wurtzite GaN [P6<sub>3</sub>mc], vacancy-Fe pair (VGa–FeGa), charge -3, spin 5/2, about C1 symmetry, nucleus: Ga with 4 N at 1.86 to 1.98 Å, 3.13 Å from the atom with the most spin | r²SCAN on HSE06 geometries (remark: the isotropic part lacks core polarization; in a test radical the isotropic part was over 25% off the all-electron value) | isotropic ⁶⁹Ga hyperfine coupling a 21.1 MHz | axial ⁶⁹Ga hyperfine coupling b (A∥ = a + 2b) 1.71 MHz
beta-Ga<sub>2</sub>O<sub>3</sub> [C2/m], Na incorporated on the Ga sublattice (NaGa), charge -1, spin 1/2, on the Ga site with 6 O at a mean 2.00 Å, about C1 symmetry, nucleus: Ga with 4 O at 1.81 to 1.90 Å, 1.9 Å from the atom with the most spin | PBEsol on HSE06 geometries (remark: the isotropic part lacks core polarization) | isotropic ⁶⁹Ga hyperfine coupling a -63.9 MHz | axial ⁶⁹Ga hyperfine coupling b (A∥ = a + 2b) -1.68 MHz
InGaZnO4 [P2/m], Sn on Ga's site next to interstitial F, Ga and Zn ordered in rows, charge +1, spin 1/2, about Cs symmetry, nucleus: Ga with 5 O at 1.90 to 2.01 Å, 2.01 Å from the atom with the most spin | PBEsol on HSE06 geometries (remark: the isotropic part lacks core polarization) | isotropic ⁶⁹Ga hyperfine coupling a -78.6 MHz | axial ⁶⁹Ga hyperfine coupling b (A∥ = a + 2b) -1.07 MHz
zinc-blende GaP, native Ga interstitial (Ga<sub>i</sub>), charge 0, spin 1/2, about Cs symmetry, nucleus: Ga with 3 P at 2.30 to 2.43 Å and 1 Ga at 2.67 Å, part of the defect and with the most spin | r²SCAN on HSE06 geometries (remark: this charge is never the stable one; the state is in doubt; the isotropic part lacks core polarization; in a test radical the isotropic part was over 25% off the all-electron value) | isotropic ⁶⁹Ga hyperfine coupling a 1667 MHz | axial ⁶⁹Ga hyperfine coupling b (A∥ = a + 2b) 80.9 MHz
zinc-blende AsGa, vacancy-N pair (VAs–NAs), charge 0, spin 1/2, about C1 symmetry, nucleus: Ga with 4 As at 2.45 to 2.46 Å, 4.08 Å from the atom with the most spin | DD-PBE0 on HSE06 geometries (remark: this charge is never the stable one; the isotropic part lacks core polarization) | isotropic ⁶⁹Ga hyperfine coupling a 77.4 MHz | axial ⁶⁹Ga hyperfine coupling b (A∥ = a + 2b) 4.80 MHz
monoclinic HfZrO<sub>4</sub> (hafnium zirconium oxide) [Pc], Ga incorporated on the Hf sublattice (GaHf), polar orthorhombic phase, Hf and Zr in alternate (001) planes, charge 0, spin 1/2, about C1 symmetry, nucleus: Ga with 6 O at 1.98 to 2.05 Å, part of the defect, 2.03 Å from the atom with the most spin | r²SCAN on HSE06 geometries (remark: a lower, rearranged state exists; the isotropic part lacks core polarization; in a test radical the isotropic part was over 25% off the all-electron value) | isotropic ⁶⁹Ga hyperfine coupling a -78.3 MHz | axial ⁶⁹Ga hyperfine coupling b (A∥ = a + 2b) 0.87 MHz
rutile O<sub>2</sub>Ti [P4<sub>2</sub>/mnm], Ga incorporated on the Ti sublattice (GaTi), charge 0, spin 1/2, about C1 symmetry, nucleus: Ga with 6 O at 1.93 to 2.04 Å, part of the defect, 2.04 Å from the atom with the most spin | r²SCAN on HSE06 geometries (remark: the isotropic part lacks core polarization; in a test radical the isotropic part was over 25% off the all-electron value) | isotropic ⁶⁹Ga hyperfine coupling a -56.9 MHz | axial ⁶⁹Ga hyperfine coupling b (A∥ = a + 2b) -0.89 MHz